DFT results

Within revTPSS, LiAgSn2 (P-3m1) (at 1 GPa) is found to have a density of states within about 0.2 eV of the Fermi level of 0.377 states/eV per atom and a mean Fermi velocity of 9.820 10⁵ m/s.